Formula, Symmetry, Theory, Result
Ba6PtCuAu2, "R3, no. 146", r2SCAN, elastic tensor component C15 -0.5 GPa
Sc3Pt4Si4, "Immm, no. 71", r2SCAN, unscreened Drude plasma energy 3.09 eV; minimum unscreened plasma energy over polarizations 2.27 eV; lowest plasmon frequency 18.56 eV; solar-weighted absorptance of an optically thick sample 53 %; luminous transmittance of a 10 nm thick film 23 %; width of the energy range where the principal components of Re ε differ in sign 0.00 eV